{"compound": "homogeneous gas reaction in which InF3 and SiCl(CH3)3 swap ligands to yield InClF2 and SiF(CH3)3", "method": "ωB97X-D3(BJ)", "entropy change of the reaction at 298 K and 1 bar [J/(mol K)]": 8.4, "vibrational zero-point term in Δ_rH [kJ/mol]": 0.6}